| formula | space group | case | functional | remark | result |
|---|---|---|---|---|---|
| monoclinic SnGeSi₄C₄ | Cm, #8 | - | DFT-HSE06 | - | theoretical band gap 0.00 eV |
| hexagonal Sr₂CoCuP₂ | P6̄m2, #187 | - | LAK | - | density of states within about 0.2 eV of the Fermi level 0.653 states/eV per atom |
| rhombohedral MgMn₂HfO₆ | R3, #146 | - | DFT-r2SCAN | - | energy of formation -2.79 eV per atom |
| cubic Cs₂MnI₆ | Fm3̄m, #225 | - | SevenNet-l3i5 (machine-learned potential) | without LO-TO splitting | top optical phonon 182 cm⁻¹ |
| C23H11F5O2S2 | P-1 | - | PET-OMat-S+D3(BJ) (machine-learned potential) | doubtful: the cell isn't fully relaxed | lowest optical phonon at the zone centre (negative if imaginary) -68.60 cm⁻¹ |
| hexagonal NbMoSeTe₃ | P6̄m2, #187 | ε_[11̄00] = -2.25%, uniaxial | DFT-HSE06 | - | density of states within about 0.4 eV of the Fermi level 0.439 states/eV per atom |
| 2H-YCuO2 | P63/mmc | -4.5% biaxial strain in the (0001) plane | vdW-DF-cx | - | mean electron mass 0.66 electron masses |
| cubic WCo₇ | Fm3̄m, #225 | ε_biax = -1% in the (001) plane | PBEsol+SOC | - | net moment 0.95 μB per atom |